First-principles data

β-Si3N4 (0001) covered by 6.0 F and 6.0 NH per square nanometre, Hf atom (bonded to 4 O, and to F of the surface) of intact adsorbed Hf(OMe)4, coverage 0.67 per nm² | HSE06 ΔSCF on r2SCAN+rVV10 geometries (remark: its lab check passed, but had no case like this; its calibration, in a metal, may not carry over; at best metastable, as a reacted form is lower; less sure for a transition metal in a compound) | Hf 4f7/2 core ionization energy (relative to the vacuum level of the surface with no adsorbate, calibrated using one experimental peak): 21.41 eV
a-Al2O3 (7.2 OH/nm²), Hf atom (in a molecule with no bond to the surface; bonded to 12 C) of intact adsorbed HfCp2Me2, coverage 0.90 per nm² | PBEsol ΔSCF on r2SCAN+rVV10 geometries (remark: its lab check passed, but had no case like this; one small patch, and a learned potential made the glass; the surface is metastable, as it has a lower form; its calibration, in a metal, may not carry over; less sure for a transition metal in a compound) | Hf 4f7/2 core ionization energy (relative to the vacuum level of the surface with no adsorbate, calibrated using one experimental peak): 20.09 eV